r2SCAN+rVV10 predicts that ZnMe2 adsorbed on α-quartz SiO2(0001) with 9.7 geminal silanols per nm² (coverage 0.70 per nm², intact) has a shortest nonbonded distance from adsorbate Zn to surface O of 2.75 Å and a largest change in Zn-C bond length on adsorption of 0.014 Å.